Calculated properties

At the rev-vdW-DF2 level, the band of the torsion of OH bonded to Si (one mode per cell) at the reacting site before the step O-HfCl3* + tBuOH → O-HfCl2(OtBu)* + HCl (earlier: HfCl4 binds at O-H and loses Cl as HCl) on hydroxylated (101) face of α-cristobalite SiO2 with 4.9 OH nm⁻² present as single silanols (1.6 nm² surface cell) (remark: not checked against measurements) shows a per-cell infrared absorption intensity for light polarized normal to the surface of 2.9 km/mol.